## 4H-SiC (P63mc), Er on C's site, 4H polytype, quasi-cubic (k) C site, charge +3, Er relaxed off the site, like an interstitial beside a vacancy
r²SCAN results
distance from Er to Si (the nearest Si among the neighbors of Er and of its starting site): 2.35 Å
stretching force constant between Er and Si (the nearest Si among the neighbors of Er and of its starting site): 15.6 eV/Å²
distance from Er to Si (the 2nd nearest Si among the neighbors of Er and of its starting site): 2.37 Å
stretching force constant between Er and Si (the 2nd nearest Si among the neighbors of Er and of its starting site): 17.7 eV/Å²
distance from Er to C (the 2 nearest C among the neighbors of Er and of its starting site): 2.42 Å
stretching force constant between Er and C (the 2 nearest C among the neighbors of Er and of its starting site): 5.6 eV/Å²